crystal & space group & system & functional & mean distance from N to 3 Mo neighbours (for the defect's N) [Å] & mean distance from F to 3 Mo neighbours (for the defect's F) [Å] \\
\hline
2H-MoS2 & P63/mmc & F on S's site next to N on S's site, 2H polytype, at the measured lattice, charge 0, C3v symmetry & RPBE & 1.983 & 2.300 \\